Computed values

With r2SCAN meta-GGA, we obtain for orthorhombic UWSi [Pnma] a density of 14.26 g cm⁻³, a formation energy with respect to competing phases of -13 meV per atom, a cohesive energy per atom of 6.34 eV per atom and an electronic DOS g(EF) of 0.73 per eV per atom.
Calculations on rhombohedral NaInSe2 [R-3m] with r2SCAN meta-GGA yield a formation enthalpy of -1.0 eV per atom.
Calculations on monoclinic HfW2O8 [C2/c] with derived from a search for surface states (r2SCAN) yield a semi-local surface gap normalised to the bulk value, Eg,surf/Eg,bulk of 84 %.
With r2SCAN+rVV10, we obtain for the (010) surface of BaCaSb4 [Pm] an E_vac − EF of 4.1 eV.
With derived from a search for surface states (r2SCAN), we obtain for monoclinic Zn2Si2AsP3 [C2] (remark: may differ on a face or cut of like energy) a semi-local surface gap normalised to the bulk value, Eg,surf/Eg,bulk of 61 %.
With HSE06+D3, we obtain for monoclinic Zn2Si2As3P [C2] a formation enthalpy of -0.3 eV per atom.
With r2SCAN meta-GGA, we obtain for Ni5Cu3 [R-3m] a density of 9.33 g cm⁻³, a formation energy with respect to competing phases of 49 meV per atom, a cohesive energy per atom of 4.30 eV per atom and an electronic DOS g(EF) of 0.89 per eV per atom.
With DFT-LDA, we obtain for orthorhombic ZrMoSi [Pnma] an average volume per atom of 16 Å³/atom.
Calculations on Ca3Ni4B4N3 [I4/mmm] with r2SCAN meta-GGA yield an average volume per atom of 11 Å³/atom.
Calculations on orthorhombic YInN2 [Pna2_1] with derived from a search for surface states (r2SCAN) (remark: may differ on a face or cut of like energy) yield a semi-local surface gap normalised to the bulk value, Eg,surf/Eg,bulk of 70 %.
With band alignment in G0W0 (on r2SCAN's bands), we obtain for the orthorhombic Na2HgTe2(101) surface [Ibam] a G₀W₀ ionisation potential (IP) of 5.61 eV and a one-shot GW electron affinity at the most stable facet of 4.04 eV.
With r2SCAN meta-GGA, we obtain for rhombohedral Zr2Fe3Ir [R-3m] a total magnetic moment per atom of 1.1 μ_B/atom.
With r2SCAN meta-GGA, we obtain for orthorhombic BaPdGa [Pnma] an average volume per atom of 26 Å³/atom.
With r2SCAN meta-GGA, we obtain for orthorhombic RbNi5As3 [Cmcm] an elastic shear modulus of 54 GPa and a modulus of elasticity in tension of 139 GPa.
With r2SCAN meta-GGA, we obtain for the cubic CaYAl4(110) surface [F-43m] an E_surf of 1.2 J/m2.
Calculations on tetragonal KBa2Al2F11 [I4/mmm] with r2SCAN meta-GGA yield a density of 3.85 g cm⁻³, a formation energy with respect to competing phases of 16 meV per atom and a cohesive energy per atom of 5.29 eV per atom.
Calculations on tetragonal LaUO4 [I4_1/amd] with r2SCAN meta-GGA yield a total magnetic moment per atom of 0.2 μ_B/atom.
With r2SCANh, we obtain for monoclinic Ag40BiSb7S32 [Cm] a computed band-gap energy (incl. SOC) of 1.54 eV, a density of 6.23 g cm⁻³ and a formation energy with respect to competing phases of 6 meV per atom.
Calculations on cubic Mg2CuZn [Fm-3m] with r2SCAN meta-GGA yield an average formation energy E_f for a vacancy set of 0.06 eV.
Calculations on monoclinic Na4(O2)3 [Cc] with HSE06 hybrid DFT yield a total magnetic moment per atom of 0.1 μ_B/atom.
Experimentally, MnMoO4 (C2/m) has a density of 4.05 g/cm³ (α, 297 K, pycnometry). Calculations on α-MnMoO4 [C2/m] with r2SCANh yield a computed lowest direct bandgap of 3.10 eV, a computed band-gap energy (incl. SOC) of 3.10 eV, a density of 4.19 g cm⁻³ and a formation energy with respect to competing phases of 11 meV per atom.
Calculations on the L12 LaSn3(111) surface (slab: large) with RPBE yield a ΔE_F (RPBE) of -1.51 eV.
Calculations on rhombohedral Zr7TiV16O56 [R-3] with r2SCAN meta-GGA yield an average volume per atom of 17 Å³/atom.
With r2SCAN+rVV10, we obtain for cubic GaMo4Te4Se4 [F-43m] a density of 6.99 g cm⁻³, a formation energy with respect to competing phases of -19 meV per atom and a cohesive energy per atom of 4.23 eV per atom.